Calculated properties

| Compound | Case | Method | Remark | ΔG°(25 °C) [kJ/mol] |
|---|---|---|---|---|
| aqueous conversion of [Zn(C4H2O4)(H2O)5] (octahedral, singlet, ligand bound by 1 carboxyl O) to [Zn(C4H2O4)(H2O)4] (trigonal bipyramidal, singlet, ligand bound by 1 carboxyl O) | balanced by liquid water; ligand, in any protonation state: maleate | PBE0-D3(BJ)/SMD//B3LYP-D4 with no outer waters | not checked against measurements | 7.2 |
| aqueous conversion of [VCl(OH)(H2O)4]⁺ (octahedral, triplet) to [VCl(OH)(H2O)3]⁺ (trigonal bipyramidal, triplet) | balanced by liquid water | PBE0-D3(BJ)/SMD//B3LYP-D4 with no outer waters | not checked against measurements | 17.4 |
| aqueous conversion of [Zn(C2H3O2)2(H2O)4] (octahedral, singlet, ligand bound by 2 carboxyl O) to [Zn(C2H3O2)2(H2O)3] (octahedral, singlet, ligand bound by 3 carboxyl O) | balanced by liquid water; ligand, in any protonation state: acetate | ωB97M-V/SMD//B3LYP-D4 with 12 explicit outer waters and a learned potential's vibrations | not checked against measurements; unsure by about 10 kJ/mol | 7.0 |
| the aqueous conversion of [Ag(NH3)(H2O)3]⁺ (roughly tetrahedral, singlet) to [Ag(NH3)(H2O)]⁺ (linear, singlet) | balanced by liquid water | ωB97M-V/SMD//B3LYP-D4 with no outer waters | not checked against measurements | -11.6 |
| aqueous conversion of [Co(H3SiO4)2(H2O)4] (octahedral, quartet, ligand bound by 2 O, protonated at O ×6) to [Co(H3SiO4)2(H2O)2] (tetrahedral, quartet, ligand bound by 2 O, protonated at O ×6) | balanced by liquid water; ligand, in any protonation state: silicate | r2SCAN-D4/SMD//B3LYP-D4 with no outer waters | not checked against measurements | 6.9 |
| aqueous conversion of [LaF(H2O)8]²⁺ (capped square antiprismatic, singlet) to [LaF(H2O)7]²⁺ (dodecahedral, singlet) | balanced by liquid water | r2SCAN-D4/SMD//B3LYP-D4 with no outer waters | not checked against measurements | -0.4 |
| aqueous conversion of [Y(C2H3O2)(H2O)6]²⁺ (dodecahedral, singlet, ligand bound by 2 carboxyl O) to [Y(C2H3O2)(H2O)8]²⁺ (tricapped trigonal prismatic, singlet, ligand bound by 1 carboxyl O) | balanced by liquid water; ligand, in any protonation state: acetate | LC-ωPBE-D3(BJ)/SMD//B3LYP-D4 with no outer waters | not checked against measurements | 28.7 |
| aqueous conversion of [Au(C2O4)(H2O)2]⁺ (square planar, singlet, ligand bound by 2 carboxyl O) to [Au(C2HO4)(OH)(H2O)2]⁺ (square planar, singlet, ligand bound by 1 carboxyl O, protonated at carboxyl O) | balanced by liquid water; ligand, in any protonation state: oxalate | r2SCAN-D4/SMD//B3LYP-D4 with no outer waters | not checked against measurements | 19.8 |
| aqueous conversion of [Fe(CN)(H2O)5]²⁺ (octahedral, sextet, ligand bound by 1 C) to [Fe(HCN)(OH)(H2O)4]²⁺ (octahedral, sextet, ligand bound by 1 N, protonated at C) | balanced by liquid water; ligand, in any protonation state: cyanide | PBE0-D3(BJ)/SMD//B3LYP-D4 with no outer waters | not checked against measurements | -14.4 |
| the aqueous conversion of C7H5NO4 (singlet, protonated at carboxyl O ×2) to C7H5NO4 (singlet, protonated at carboxyl O and ring N) | ligand, in any protonation state: dipicolinate | ωB97M-V/SMD//B3LYP-D4 with no outer waters | not checked against measurements | 14.4 |
| the aqueous conversion of [RuF3(H2O)3]⁺ (octahedral, triplet) to [RuF3(H2O)4]⁺ (capped octahedral, singlet) | balanced by liquid water | LC-ωPBE-D3(BJ)/SMD//B3LYP-D4 with no outer waters | not checked against measurements | 114.9 |
| aqueous conversion of [WO(C4H4O6)(OH)2(H2O)] (distorted octahedral, singlet, ligand bound by 1 alcohol O and 1 carboxyl O, protonated at alcohol O and carboxyl O) to [WO(C4H4O6)(OH)2] (octahedral, singlet, ligand bound by 1 alcohol O, 1 alcohol OH and 1 carboxyl O, protonated at carboxyl O and coordinated alcohol O) | balanced by liquid water; ligand, in any protonation state: L-tartrate | r2SCAN-D4/SMD//B3LYP-D4 with no outer waters | not checked against measurements | 9.4 |
| aqueous conversion of [In(H3SiO4)(OH)(H2O)4]⁺ (octahedral, singlet, ligand bound by 1 O, protonated at O ×3) to [In(H3SiO4)(OH)(H2O)5]⁺ (pentagonal bipyramidal, singlet, ligand bound by 1 O, protonated at O ×3) | balanced by liquid water; ligand, in any protonation state: silicate | r2SCAN-D4/SMD//B3LYP-D4 with no outer waters | not checked against measurements | 13.9 |
| aqueous conversion of [Zn(CH4N2O)(H2O)5]²⁺ (octahedral, singlet, ligand bound by 1 carbonyl O) to [Zn(CH4N2O)(H2O)4]²⁺ (trigonal bipyramidal, singlet, ligand bound by 1 carbonyl O) | balanced by liquid water; ligand, in any protonation state: urea | r2SCAN-D4/SMD//B3LYP-D4 with no outer waters | not checked against measurements | 15.8 |
| aqueous conversion of [Cu(CHO2)(H2O)5]⁺ (octahedral, doublet, ligand bound by 1 carboxyl O) to [Cu(CHO2)(H2O)3]⁺ (square planar, doublet, ligand bound by 1 carboxyl O) | balanced by liquid water; ligand, in any protonation state: formate | r2SCAN-D4/SMD//B3LYP-D4 with no outer waters | not checked against measurements | 13.4 |
| aqueous conversion of [MnF3(H2O)3]⁻ (distorted octahedral, sextet) to [MnF3(H2O)]⁻ (tetrahedral, sextet) | balanced by liquid water | r2SCAN-D4/SMD//B3LYP-D4 with no outer waters | not checked against measurements | -9.7 |
| aqueous conversion of [Sr(NH3)(OH)(H2O)5]⁺ (pentagonal bipyramidal, singlet) to [Sr(NH3)(OH)(H2O)6]⁺ (square antiprismatic, singlet) | balanced by liquid water | ωB97M-V/SMD//B3LYP-D4 with 12 explicit outer waters and a learned potential's vibrations | not checked against measurements; unsure by about 10 kJ/mol | 6.0 |
| aqueous conversion of [Zr(C2H4NO2)2(OH)2(H2O)] (capped octahedral, singlet, ligand bound by 2 amine N and 2 carboxyl O) to [Zr(C2H4NO2)(C2H5NO2)(OH)3(H2O)] (octahedral, singlet, ligand bound by 2 carboxyl O, protonated at amine N) | balanced by liquid water; ligand, in any protonation state: glycinate | LC-ωPBE-D3(BJ)/SMD//B3LYP-D4 with no outer waters | not checked against measurements | 14.1 |
| the aqueous conversion of [Ba(HO2)(H2O)8]⁺ (capped square antiprismatic, singlet, ligand bound by 1 O, protonated at O) to [Ba(HO2)(H2O)7]⁺ (square antiprismatic, singlet, ligand bound by 1 O, protonated at O) | balanced by liquid water; ligand, in any protonation state: peroxide | ωB97M-V/SMD//B3LYP-D4 with no outer waters | not checked against measurements | -5.2 |
| aqueous conversion of [TeO2F2(OH)2]²⁻ (octahedral, singlet) to [TeO3F2]²⁻ (trigonal bipyramidal, singlet) | balanced by liquid water | LC-ωPBE-D3(BJ)/SMD//B3LYP-D4 with no outer waters | not checked against measurements | -1.1 |
| aqueous conversion of [Ce(C6H5O7)(H2O)6] (capped square antiprismatic, doublet, ligand bound by 1 alcohol OH and 2 carboxyl O, protonated at coordinated alcohol O) to [Ce(C6H5O7)(H2O)5] (dodecahedral, doublet, ligand bound by 3 carboxyl O, protonated at alcohol O) | balanced by liquid water; ligand, in any protonation state: citrate | PBE0-D3(BJ)/SMD//B3LYP-D4 with no outer waters | not checked against measurements | -1.3 |
| the aqueous conversion of [VO(H2O2)(O2)2]⁻ (roughly pentagonal pyramidal, singlet, ligand bound by 4 O and 1 OH, protonated at O and coordinated O) to [VO(HO2)2(O2)]⁻ (square pyramidal, singlet, ligand bound by 4 O, protonated at O ×2) | balanced by liquid water; ligand, in any protonation state: peroxide | PBE0-D3(BJ)/SMD//B3LYP-D4 with no outer waters | not checked against measurements | -3.2 |
| aqueous conversion of [La(SO4)(H2O)7]⁺ (capped square antiprismatic, singlet, ligand bound by 2 sulfuryl O) to [La(SO4)(H2O)8]⁺ (capped square antiprismatic, singlet, ligand bound by 1 sulfuryl O) | balanced by liquid water; ligand, in any protonation state: sulfate | LC-ωPBE-D3(BJ)/SMD//B3LYP-D4 with no outer waters | not checked against measurements | 18.2 |
| aqueous conversion of [Ti(OH)(H2O)5]³⁺ (octahedral, singlet) to [Ti(OH)(H2O)6]³⁺ (pentagonal bipyramidal, singlet) | balanced by liquid water | r2SCAN-D4/SMD//B3LYP-D4 with no outer waters | not checked against measurements | 8.9 |